First-principles data

Compound; Symmetry; System; Theory; Remark; E_vac − EF [eV]
Mn2Fe3; Immm; (001) surface, 6.3 Å film; PBE; doubtful; 4.21